Computed values

| Formula | Symmetry | Method | Result |
|---|---|---|---|
| HgFe2Br6Cl2 | P-3 | r2SCAN+U+rVV10 | computed monolayer band gap 1.91 eV; computed monolayer direct band gap 1.98 eV; computed SOC-included band gap Eg of the monolayer 1.82 eV |
| MnGeS3 | P21/c | HSE | computed monolayer band gap 2.94 eV |
| GeSeS | P21/c | r2SCAN+rVV10 | computed monolayer band gap 2.52 eV; computed monolayer direct band gap 2.54 eV |
| Cu2MoSe4 | I-42m | HSE | computed monolayer band gap 1.65 eV |
| AlS (aluminium monosulfide) | P63/mmc | HSE | computed monolayer band gap 2.82 eV |
| BiAlSe | P21/m | HSE | computed monolayer band gap 1.59 eV |
| CsBi2CuBr8 | P-1 | HSE | computed monolayer band gap 2.99 eV |
| Pd3P2Se6S2 | P-3m1 | HSE | computed monolayer band gap 2.24 eV |
| ZrSnSeS3 | Pmn21 | HSE | computed monolayer band gap 0.88 eV |
| SnGeO3 | R-3 | HSE | computed monolayer band gap 4.74 eV |
| Sr(SH)2 | P-3m1 | HSE | computed monolayer band gap 4.89 eV |
| VSe2 (vanadium(IV) selenide) | Fmm2 | HSE | computed monolayer band gap 0.93 eV |
| SrBi2O4 | R-3m | HSE | computed monolayer band gap 3.87 eV |
| Ba2NiGa | R3m | r2SCAN+rVV10 | computed monolayer band gap 0.00 eV |
| Ba2Sc2P2O | I4/mmm | r2SCAN+rVV10 | computed monolayer band gap 0.00 eV |
| AgI2Cl4 | Imm2 | r2SCAN+rVV10 | computed monolayer band gap 0.00 eV |